Simulation summary

Formula, Space group, Case, Method, Remark, Result
(110)-oriented CoGaSc₂ surface, "Fm-3m, No. 225", slab thickness = 6.8 Å, DFT (r2SCAN), not the ground state, density of states within about 0.2 eV of the Fermi energy 0.643 states/eV per atom; spin polarization near the Fermi level 0.48 %; maximum atom-resolved spin moment 1.645 μ_B
As₂W, "C2/m, No. 12", "bromine incorporated on the arsenic sublattice (6-fold site), 1 of 24 replaced", DFT (r2SCAN), -, unit-cell parameter a 9.159 Å; lattice parameter b 3.382 Å; c 7.648 Å; average of the 6 shortest interatomic distances from the doping site 2.743 Å; relative change in volume per atom 1.389 %
(001)-oriented Ge₂YZn₂ surface, "Cmcm, No. 63", slab thickness = 4.0 Å, DFT-PBEsol, -, theoretical band gap 0.00 eV
ordered Mg₀.₃₇₅Zn₀.₆₂₅O, "R3m, No. 160", "neutral vacant zinc site (site 2 of 5), supercell size: 48 atoms", DFT (r2SCAN), -, theoretical maximum bandgap in the neighbourhood of the Fermi energy 1.518 eV; theoretical highest occupied to lowest unoccupied eigenvalue gap 0.000 eV
Ag₃Al₂Co₂, "P-1, No. 2", -, EAM (force field), doubtful: it relaxed to a cell whose proportions differ from the given one's by over 8%, average volume per atom 15.2 Å³ per atom
Pt2AgZn2, P4/mbm, "(100) surface, 11.0 Å film", DFT (r2SCAN), -, specific surface energy 1.61 J m⁻²
(10-10)-oriented NbV₂ surface, "P6₃/mmc, No. 194", slab thickness = 4.4 Å, DFT (r2SCAN), -, average nearest-neighbor distance 2.553 Å; distance between the top and bottom atomic planes of the slab 2.757 Å; shortest interatomic distance 2.421 Å
ordered Hf₀.₅Ti₁.₅Pt₃Ni₃, "Fmm2, No. 42", -, DFT (r2SCAN), -, average volume per atom 13.6 Å³ per atom
V2CS2, P-3m1, "neutral C vacancy, 35-atom cell", HISS, -, density of states within about 0.4 eV of the Fermi energy 0.280 states/eV per atom
AgCdKS₂, "P2/c, No. 13", "neutral silver on the cadmium site, 30-atom supercell, referenced to the pure elements", PET-OMat-S (machine-learned potential), -, ΔE_f 1.39 eV
(110)-oriented CrMo₂W surface, "P4/mmm, No. 123", slab thickness = 8.7 Å, MS-PBEl, -, density of states within about 0.2 eV of the Fermi energy 0.899 states/eV per atom
In6N5As, P3m1, "neutral In vacancy (site 6 of 6), 36-atom cell", M06-SX, "doubtful: the moment doesn't fit the electron count, so bands are partly filled on this k-mesh", theoretical highest occupied to lowest unoccupied eigenvalue gap 0.000 eV; total spin magnetic moment of the cell 1.498 μ_B; maximum atom-resolved spin moment 0.529 μ_B
CNTa₄, "C2/m, No. 12", "neutral nitrogen self-interstitial, 36-atom supercell, referenced to the pure elements", SG4, doubtful: it includes the strain energy of another functional's geometry, ΔE_f -1.28 eV
HfPt₄S₂Se₈, "Cm, No. 8", "sheet, 1 layer thick", DFT (LDA), -, theoretical band gap 0.62 eV
AlPd₂Y, "P6₃/mmc, No. 194", "silicon incorporated on the aluminum sublattice, 1 of 8 replaced", MACE-MPA-0 (machine-learned potential), -, ΔE_sub 0.22 eV
O₂Rb₅RhSe, "P4/mmm, No. 123", -, TASK, -, maximum atom-resolved spin moment 1.425 μ_B